{"compound": "RhPt4Pd7", "space_group": "P-3m1, #164", "system": "Zn_Pd (site 4 of 4), dopant: Zn, 14.3%", "method": "LDA+SOC", "density of states N(E) averaged over approximately EF ± 0.4 eV [states/eV per atom]": 1.352}
{"compound": "NbSiSe", "space_group": "P4/nmm, #129", "method": "r²SCAN+D3(BJ)", "density of states N(E) averaged over approximately EF ± 0.4 eV [states/eV per atom]": 0.398}
{"compound": "Ta4Nb2VC7", "space_group": "R3m, #160", "system": "Sn_Ta (site 3 of 4), dopant: Sn, 25%", "method": "r2SCAN meta-GGA", "density of states N(E) averaged over approximately EF ± 0.4 eV [states/eV per atom]": 0.293}
{"compound": "Sr2CuO3 (distrontium copper trioxide)", "space_group": "Immm, #71", "system": "P_O (next to 2 Cu), 1 out of 15", "method": "r2SCAN meta-GGA", "density of states N(E) averaged over approximately EF ± 0.4 eV [states/eV per atom]": 0.207}
{"compound": "1T-niobium(IV) sulfide", "system": "N_S, 1 out of 18", "method": "HISS", "density of states N(E) averaged over approximately EF ± 0.4 eV [states/eV per atom]": 0.234}
{"compound": "Sc3NiGa2Al3", "space_group": "P31m, #157", "system": "Hg_Ga, 1 out of 6", "method": "mBEEF", "density of states N(E) averaged over approximately EF ± 0.4 eV [states/eV per atom]": 0.333}
{"compound": "Sn5Ge2Si5", "space_group": "Pm", "method": "rVV10", "remark": "doubtful", "density of states N(E) averaged over approximately EF ± 0.4 eV [states/eV per atom]": 0.121}
{"compound": "Ba2MgZn3Al4", "space_group": "P-4m2, #115", "system": "V_Zn⁰ (4-fold site), 30-atom host supercell", "method": "GGA-PBEsol", "density of states N(E) averaged over approximately EF ± 0.4 eV [states/eV per atom]": 0.525}
{"compound": "HfNi3Zn2", "space_group": "P-3m1, #164", "method": "AM05", "density of states N(E) averaged over approximately EF ± 0.4 eV [states/eV per atom]": 0.595}
{"compound": "SnGe3Si", "space_group": "R3m, #160", "system": "Sb_Sn (site 1 of 2), 1 out of 6", "method": "GGA-PBEsol", "remark": "doubtful: it relaxed to a cell whose proportions differ from the given one's by over 8%", "density of states N(E) averaged over approximately EF ± 0.4 eV [states/eV per atom]": 0.201}
{"compound": "HfOsP", "space_group": "P31m", "system": "neutral Os vacancy, 27-atom cell", "method": "DFT-LDA", "density of states N(E) averaged over approximately EF ± 0.4 eV [states/eV per atom]": 0.431}
{"compound": "Mg3Y3CuZnAl", "space_group": "P-6, #174", "method": "HSE06 hybrid DFT", "density of states N(E) averaged over approximately EF ± 0.4 eV [states/eV per atom]": 0.531}